First-principles data

According to DFT-r2SCAN, Ni3Zn4Ge4 (nickel zinc germanide) (#215) has a magnetic moment of 0.00 μB per atom.

At the DFT-r2SCAN level, CaMgMnTi3O8 (R3m) (remark: the magnetic order is undecided) shows a magnetic moment of 0.21 μB per atom.

At the r2SCAN+rVV10 level, NaPTeO5 (#2) shows a magnetic moment of 0.00 μB per atom.

At the DFT-r2SCAN level, ReAlSi (rhenium aluminum silicide) (#129) shows a magnetic moment of 0.00 μB per atom.

According to DFT-HSE06, YScSiO5 (#15) has a magnetic moment of 0.00 μB per atom.

According to DFT-HSE06, Cs2Tl8Al10HfGe9O40 (#81) has a magnetic moment of 0.00 μB per atom.

According to DFT-r2SCAN, Pb2Pt3O8 (R-3m) has a magnetic moment of 0.00 μB per atom.

At the r2SCAN+U level, ZrWO4 (zirconium tungsten oxide) (#166) shows a magnetic moment of 0.00 μB per atom.

At the DFT-r2SCAN level, TlIn2Se4 (thallium indium selenide) (#227) shows a magnetic moment of 0.00 μB per atom.

According to r2SCAN+rVV10, LiBaBiTe (lithium barium bismuth telluride) (#129) has a magnetic moment of 0.00 μB per atom.

At the HSE06+D3 level, AgCd2GaS4 (silver cadmium gallium sulfide) (#31) shows a magnetic moment of 0.00 μB per atom.

According to r2SCAN+rVV10, GeSb4Se4 (#164) has a magnetic moment of 0.00 μB per atom.

At the DFT-r2SCAN level, Sr3PbO4 (R3m) shows a magnetic moment of 0.00 μB per atom.

According to DFT-PBEsol, Zr4Mo4Ge3C5 (P-3m1) has a magnetic moment of 0.00 μB per atom.

At the DFT-HSE06 level, Li3InP2 (I-42d) shows a magnetic moment of 0.00 μB per atom.

According to r2SCAN+rVV10, CdIn3AsSe4 (#160) has a magnetic moment of 0.00 μB per atom.